DFT results

RaCo2(AsO4)2 (R-3) by r2SCAN+U → Co-projected spin moment magnitude from a calculation with spin-orbit coupling 2.62 Bohr magnetons, spin contribution to the total magnetic moment with SOC 5.99 μB per formula unit
BiLa6Sb2Se3 (C2/m) by r2SCAN+rVV10 → modulus of rigidity (G) 35.6 GPa, Young's modulus (Y) 90.1 GPa, Poisson's ratio σ 0.27, density 6.66 g/cm³, bulk modulus of elasticity 64.5 GPa, elastic anisotropy index Aᵁ 1.9
Au3MgY2 (P-3m1) by r2SCAN → Y 4d PDOS at E_F (states/eV/Y atom) 0.80, Au 5d PDOS at E_F (states/eV/Au atom) 0.072
PdCo2Sc3 (P4/mmm) by r2SCAN → total magnetic moment per atom 0.16 μB/atom
La7Ru2Ag2 (Cmmm) by r2SCAN → 5d-projected electron count per La site in the occupied bands 2.2, normalized first moment of the occupied La 5d projected density of states about E_F -1.54 eV, 4f-projected electron count per La site in the occupied bands 0.2, normalized first moment of the occupied La 4f projected density of states about E_F -1.65 eV, 4d-projected electron count per Ru site in the occupied bands 7.3, normalized first moment of the occupied Ru 4d projected density of states about E_F -2.21 eV
SnCdSb2 (I-42d) by r2SCAN+rVV10 → 4d-projected electron count per Cd site in the occupied bands 10, normalized first moment of the occupied Cd 4d projected density of states about E_F -8.91 eV, 5s-projected electron count per Sn site in the occupied bands 1.4, normalized first moment of the occupied Sn 5s projected density of states about E_F -8.11 eV, 5p-projected electron count per Sn site in the occupied bands 2.4, 5s-projected electron count per Sb site in the occupied bands 1.7
NiRaAtO6 (C2) by r2SCAN+U → Bader volume averaged over Ra sites 30.1 Å^3, Bader volume averaged over Ni sites 7.7 Å^3, Bader volume averaged over At sites 11.7 Å^3, Bader volume averaged over O sites 15.6 Å^3
LaBSe3 (P2_1/c) by HSE06 → theoretical E_gap 1.82 eV
Au2ZrMg (Fm-3m) by r2SCAN → 4d-projected electron count per Zr site in the occupied bands 3.4, normalized first moment of the occupied Zr 4d projected density of states about E_F -2.49 eV, 5d-projected electron count per Au site in the occupied bands 9.6, normalized first moment of the occupied Au 5d projected density of states about E_F -5.14 eV
MnCaTeO6 (P-31c) by r2SCAN+U shifted to the HSE06 gap → ordinary refractive index at 589 nm 2.12, refractive index along the c axis at 589 nm 1.95
ZnTi8Sb2 (C2/m) by r2SCAN → average net Bader charge per Ti atom 0.58 e, average net Bader charge per Zn atom -1.39 e, average net Bader charge per Sb atom -1.61 e
AgPbUS4 (Imma) by r2SCAN+rVV10 → electron effective mass for density of states calculations 7.4 m_0, 300 K effective density of conduction-band states N_C 5e+20 cm^-3, CB1–CB2 separation within the CBM spin channel 0.00 eV, hole effective mass m_p* 0.97 m_0, hole DOS mass m_dh 1.0 m_0, VB effective density of states at room temperature 2.6e+19 cm^-3
Pu2URb3Se6 (C2/m) by r2SCAN+rVV10 → theoretical E_gap 0.13 eV
C14H8Cl3N3O5Pb (P-1) by r2SCAN+rVV10 → volume per atom 11.8 A^3/atom
Cu4CaSi2 (Cmmm) by r2SCAN → ħω_p 6.43 eV, square root of the mean-square Fermi velocity 8.50 ×10⁵ m/s, product of resistivity and mean free path 10.4 ×10⁻¹⁶ Ω m², min. plasma freq. 6.20 eV, maximum plasma energy ħω_p 6.73 eV, ρ_0λ along the best axis 9.94 ×10⁻¹⁶ Ω m²
CrInAc2S6 (P2_1/c) by r2SCAN → Cr magnetic moment 2.76 Bohr magnetons
Au8Sc (I4/mmm) by r2SCAN → absorption cross section per unit volume of a small sphere in water from 400 to 700 nm 20 μm²/μm³, absorption cross section per unit volume of a small sphere in water from 700 to 1350 nm 4.0 μm²/μm³
Ga3Cu4PdCa2 (P-4m2) by r2SCAN → DOS at the Fermi level 0.42 per eV per atom
Ru2FeBa3O9 (P6_3mc) by r2SCAN+U → total magnetic moment per atom 0.00 μB/atom
Co2Ca3O7 (Cc) by HSE06 → magnitude of the largest Co magnetic moment within atomic spheres 2.34 Bohr magnetons, magnitude of the largest O magnetic moment within atomic spheres 0.14 Bohr magnetons
Fe4Ca2KAs4F2 (I4/mmm) by r2SCAN → DOS at the Fermi level 0.41 per eV per atom
SnIrBa4 (C2/c) by r2SCAN → 5p-projected electron count per Sn site in the occupied bands 4.2, normalized first moment of the occupied Sn 5p projected density of states about E_F -1.14 eV
C9H6FNO2 (P21/c) by r2SCAN+rVV10 → energy separation between the two highest valence bands 0.00 eV
MgAgAs-type PdErSb by r2SCAN → Bader volume averaged over Er sites 16.3 Å^3, Bader volume averaged over Pd sites 22.3 Å^3, Bader volume averaged over Sb sites 30.6 Å^3